## Pt1 Rh3 [I4/mmm, #139], neutral rhodium monovacancy (V$_{Rh}$) (site 1 of 2), periodic cell with 32 atoms
HSE06 hybrid DFT results
density of states within about 0.4 eV of the Fermi energy: 1.062 states/eV per atom